* monoclinic zirconium oxide, substitutional Co on the Zr site, charge +1, spin 2, about C1 symmetry, nucleus: Zr with 7 O at 2.04 to 2.28 Å, 3.15 Å from the atom with the most spin: DD-PBE0 on HSE06 geometries (remark: hardly checked against measurements for such a metal; a lower, rearranged state exists; the ground state is unsure; the isotropic part lacks core polarization) anisotropic component (A∥ − A_iso)/2 of the ⁹¹Zr hyperfine tensor -0.73 MHz